Computed values

bare (0001)-oriented ruthenium surface, surface Ru atom (bonded to 9 Ru, and to Cl and Si of the adsorbate; level with the adsorbate-free surface's top heavy atom) beside intact adsorbed SiCl2, adsorbed at an areal density of 0.99/nm²; r2SCAN+rVV10 (remark: at best metastable, as a reacted form is lower); shortest Ru–Ru bond length: 2.59 Å; longest Ru–Ru bond: 2.78 Å; Ru–Cl bond length to the adsorbate: 2.50 Å; Ru–Si bond length to the adsorbate: 2.83 Å